Computed values

At the HSE06 level, C13H10N2O4 (P-1, #2) shows a calculated smallest direct band-gap energy Eg,dir of 3.22 eV and a calculated band gap including spin-orbit coupling of 3.19 eV. At the HSE06 level, Li3Pa2USe6 (C2/m) shows a calculated smallest direct band-gap energy Eg,dir of 0.49 eV. At the HSE06 level, RuBr2Cl2 (Cmmm, #65) shows a calculated smallest direct band-gap energy Eg,dir of 1.90 eV. According to r2SCAN, Hg2GeF8 (C2/m) has a calculated smallest direct band-gap energy Eg,dir of 2.69 eV and a calculated band gap including spin-orbit coupling of 2.05 eV.